Simulation summary

[r2SCAN+SOC] PtRhW [No. 44]: average volume per atom = 14.7 Å³ per atom
[r2SCAN] Sc2CS [No. 166], in the unit cell of Sc2NS: N(E) within ~0.2 eV of EF = 0.047 states/eV per atom
[r2SCAN] SrMgPdGe2 [I-4m2], +1.5% shear strain between [100] and [001]: N(E) within ~0.2 eV of EF = 0.311 states/eV per atom, strain energy per atom = 0.764 meV atom⁻¹, σ_shear = 0.772 GPa
[r2SCAN] ZnLiRbSe2 [No. 119]: mean electronic dielectric constant ε∞ = 4.611, directionally averaged long-wavelength refractive index = 2.147, signed birefringence (nε − nω) = -0.176